formula; space group; system; method; remark; isotropic ¹¹⁹Sn hyperfine coupling a [MHz]; axial ¹¹⁹Sn hyperfine coupling b (A∥ = a + 2b) [MHz]
cubic GaAs; -; Sn_Ga–Vac_Ga center, charge 0, spin 1, about Cs symmetry, nucleus: Sn with 4 As at 2.58 to 2.61 Å, part of the defect, 5.93 Å from the atom with the most spin; DFT-HSE06; "probably depends on the cell's size; the isotropic part lacks core polarization"; -21.7; -5.53
rutile SnO2; -; Y_Sn defect, charge +1, spin 1, about C2v symmetry, nucleus: Sn with 6 O at 2.06 to 2.07 Å, 3.7 Å from the atom with the most spin, mean of 2 alike; DFT-HSE06; the isotropic part lacks core polarization; 6.17; -0.24
beta-Ga2O3; C2/m; N on O's site next to Sn on Ga's site, charge +1, spin 1/2, on the Ga site with 6 O at a mean 2.00 Å and the O site with 3 Ga at a mean 1.87 Å, about Cs symmetry, nucleus: Sn with 5 O at 2.03 to 2.11 Å and 1 N at 2.05 Å, part of the defect, 2.05 Å from the atom with the most spin; DFT-HSE06; the isotropic part lacks core polarization; 340; 10.1
diamond (C); -; O_C–Sn_C center, charge +1, spin 1/2, about Cs symmetry, nucleus: Sn with 1 O at 1.88 Å and 5 C at 1.88 to 2.58 Å, part of the defect, 2.61 Å from the atom with the most spin; PBEsol on HSE06 geometries; the isotropic part lacks core polarization; 57.4; -21.0